Computed values

[LDA] monoclinic MgPd₂PtN₃F₃ in #6: near-Fermi-level density of states (DOS, window half-width ≈ 0.4 eV) = 0.370 states/eV per atom
[PBE] trigonal HfZr₂CN₂ in #156: near-Fermi-level density of states (DOS, window half-width ≈ 0.4 eV) = 0.280 states/eV per atom
[PBEsol] Hf4N3 in R3m, neutral N vacancy (site 1 of 3), 28-atom cell: near-Fermi-level density of states (DOS, window half-width ≈ 0.4 eV) = 0.447 states/eV per atom
[vdW-DF-cx] RuO2 in P42/mnm, neutral C interstitial, 24-atom cell: near-Fermi-level density of states (DOS, window half-width ≈ 0.4 eV) = 0.514 states/eV per atom
[PBEsol] trigonal NbMo₂ in #164, neutral Mo antisite on the Nb site (Mo_Nb), periodic cell with 27 atoms: near-Fermi-level density of states (DOS, window half-width ≈ 0.4 eV) = 0.561 states/eV per atom
[BLYP] monoclinic InAl₅ in #12: near-Fermi-level density of states (DOS, window half-width ≈ 0.4 eV) = 0.395 states/eV per atom
[PBEsol] monoclinic ZnAg₅Sb₂ in #8, two dopants in close proximity: near-Fermi-level density of states (DOS, window half-width ≈ 0.4 eV) = 0.297 states/eV per atom
[PBE] orthorhombic GeSi₄C in #44: near-Fermi-level density of states (DOS, window half-width ≈ 0.4 eV) = 0.058 states/eV per atom
[PBE] TaN in P63/mmc: near-Fermi-level density of states (DOS, window half-width ≈ 0.4 eV) = 0.244 states/eV per atom
[r2SCAN] monoclinic ZrTi₃Mo₄Si₈ in #5, Mo-site Nb (Nb_Mo) (next to 6 Si and 6 Ti), sublattice concentration 1/8: near-Fermi-level density of states (DOS, window half-width ≈ 0.4 eV) = 0.522 states/eV per atom
[SCAN] Si3CGe2 in P3m1, neutral Ge vacancy (site 2 of 2), 24-atom cell: near-Fermi-level density of states (DOS, window half-width ≈ 0.4 eV) = 0.217 states/eV per atom
[PBEsol] Ti2TaNbRu4 in R-3m: near-Fermi-level density of states (DOS, window half-width ≈ 0.4 eV) = 1.071 states/eV per atom
[PBE] Re4S3Se2Te3 in Cm: near-Fermi-level density of states (DOS, window half-width ≈ 0.4 eV) = 0.310 states/eV per atom
[rev-vdW-DF2] WC-type TaAs, neutral N interstitial (Nᵢ), periodic cell with 36 atoms: near-Fermi-level density of states (DOS, window half-width ≈ 0.4 eV) = 0.212 states/eV per atom
[r2SCAN] TiW in Pm-3m, neutral Ti vacancy, 32-atom cell: near-Fermi-level density of states (DOS, window half-width ≈ 0.4 eV) = 0.982 states/eV per atom
[PBE] Ta2NbC3 in C2/m: near-Fermi-level density of states (DOS, window half-width ≈ 0.4 eV) = 0.339 states/eV per atom
[PBE] tetragonal Fe₄Co₃Ni in #123, Co-site Cu (Cu_Co) (site 1 of 2), Cu doping level: 16.7%: near-Fermi-level density of states (DOS, window half-width ≈ 0.4 eV) = 0.953 states/eV per atom, spin polarization P close to the Fermi level = -66.82 %, total spin magnetic moment of the cell = 31.92 Bohr magnetons, largest single-site spin moment (m_max) = 2.750 Bohr magnetons
[revPBE] hexagonal MgSnN₂ in #187, N-site C (C_N) (next to 3 Mg and 2 Sn), sublattice concentration 1/16 (remark: doubtful): near-Fermi-level density of states (DOS, window half-width ≈ 0.4 eV) = 0.178 states/eV per atom
[PBE] Ta2NbN3 in Amm2, O substituting for N (next to 4 Nb and 2 Ta), 1 in 15: near-Fermi-level density of states (DOS, window half-width ≈ 0.4 eV) = 0.087 states/eV per atom
[LDA] Zn₃SiGe₂S₉, isolated sheet: near-Fermi-level density of states (DOS, window half-width ≈ 0.4 eV) = 0.234 states/eV per atom
[r²SCAN+rVV10] Zr2CN in R-3m, Hf substituting for Zr, 25% Hf: near-Fermi-level density of states (DOS, window half-width ≈ 0.4 eV) = 0.233 states/eV per atom
[LAK] tetragonal SrSbP in #129 (remark: doubtful): near-Fermi-level density of states (DOS, window half-width ≈ 0.4 eV) = 0.187 states/eV per atom
[r²SCAN+SOC] monoclinic NaSn₂ in #12: near-Fermi-level density of states (DOS, window half-width ≈ 0.4 eV) = 0.126 states/eV per atom
[PBEsol] triclinic SnSi₅C₄Ge₂ in #1, neutral missing Si atom (V_Si) (site 2 of 5), periodic cell with 24 atoms: near-Fermi-level density of states (DOS, window half-width ≈ 0.4 eV) = 0.160 states/eV per atom
[PBEsol] orthorhombic W₂MoGe₂Si₄ in #42, neutral Ge antisite on the Si site (Ge_Si) (next to 4 Ge, 1 Mo, 1 Si and 4 W), periodic cell with 27 atoms: near-Fermi-level density of states (DOS, window half-width ≈ 0.4 eV) = 0.170 states/eV per atom
[SCAN] orthorhombic MnFe₂Pt in #25: near-Fermi-level density of states (DOS, window half-width ≈ 0.4 eV) = 0.677 states/eV per atom, spin polarization P close to the Fermi level = -50.82 %, largest single-site spin moment (m_max) = 3.726 Bohr magnetons
[PBE] monoclinic Ni₄SiGe₃ in #6, neutral missing Ni atom (V_Ni) (site 4 of 4), periodic cell with 32 atoms: near-Fermi-level density of states (DOS, window half-width ≈ 0.4 eV) = 0.312 states/eV per atom
[r2SCAN] monoclinic WCrB₈ in #12: near-Fermi-level density of states (DOS, window half-width ≈ 0.4 eV) = 0.122 states/eV per atom
[PBE] orthorhombic HfMoWTiO₈ in #47: near-Fermi-level density of states (DOS, window half-width ≈ 0.4 eV) = 0.479 states/eV per atom, spin polarization P close to the Fermi level = 34.73 %, largest single-site spin moment (m_max) = 1.454 Bohr magnetons
[LAK] cubic Mo₆PtAl in #200, neutral Al antisite on the Pt site (Al_Pt), periodic cell with 32 atoms: near-Fermi-level density of states (DOS, window half-width ≈ 0.4 eV) = 0.623 states/eV per atom
[r²SCAN+rVV10] orthorhombic Hf₂NbTi₅Si₈ in #25: near-Fermi-level density of states (DOS, window half-width ≈ 0.4 eV) = 0.515 states/eV per atom
[PBE] Fe6AlAsN2 in I-42m: near-Fermi-level density of states (DOS, window half-width ≈ 0.4 eV) = 0.834 states/eV per atom, spin polarization P close to the Fermi level = -0.08 %, largest single-site spin moment (m_max) = 1.746 Bohr magnetons